Simulation summary

[HSE06] LuHCl2 (P6_3/mmc): computed E_gap = 5.4 eV
[r²SCAN+U] LuCoF6 (P-1): computed E_gap = 2.3 eV
[HSE06] CsRbThBr6 (I-4): computed E_gap = 5.4 eV
[HSE06] ordered Ga0.6Al0.4As (Cm): computed E_gap = 1.9 eV; vs experimental value: Ga0.6Al0.4As (alloy, F-43m): band gap = 1.92 eV (film, 296 K, band-edge photoluminescence peak energy, composition by AES)
[r2SCAN] Mn2CuBe6 (P-3m1), no spin: computed E_gap = 0.0 eV
[QSGW] KAuF4 (I4/mcm): computed E_gap = 8.6 eV
[HSE06] LiBiO2 (P4mm): computed E_gap = 2.3 eV
[HSE06] LaFe2H7 (Pmma): computed E_gap = 0.0 eV
[DD-r²SCANH with spin-orbit coupling] matlockite-type SrBrF (P4/nmm): computed E_gap = 8.0 eV
[HSE06] Cs2NaVO4 (P2_1/m): computed E_gap = 5.6 eV
[HSE06] BiCl3 (P2_1/m): computed E_gap = 4.0 eV
[r2SCAN] Na2FeO4 (Cmcm): computed E_gap = 1.6 eV